DFT results

compound  symmetry  method  bulk modulus [GPa]
orthorhombic Dy₃Pt₅Ga₆  Immm  DFT-r2SCAN  137